Simulation summary

crystal  case  functional  remark  isotropic hyperfine coupling constant a_iso of ⁹⁵Mo [MHz]  anisotropic ⁹⁵Mo hyperfine constant b (A∥ = a + 2b) [MHz]
bixbyite In2O3  defect pair of magnesium on the indium site and molybdenum on the indium site, charge +1, spin 1/2, on the In site with 6 O at a mean 2.18 Å and the In site with 6 O at a mean 2.19 Å, about C1 symmetry, nucleus: Mo with 6 O at 1.81 to 2.20 Å, part of the defect and with the most spin  r2SCAN on HSE06 geometries  transition-metal guests' couplings missed their lab check; the orbital term is left out, and may be large  81.0  31.8